[r²SCAN+rVV10] (Sc, Nb) co-doped monoclinic ZrO2 (P21/c) with 3.12% Sc and 3.12% Nb on the cation sites, stress-free, one quasi-random Zr30ScNbO64 cell: mean BEC of Sc = 4.03 e, mean BEC of Zr = 5.31 e, mean BEC of Nb = 6.24 e, mean BEC of O = -2.65 e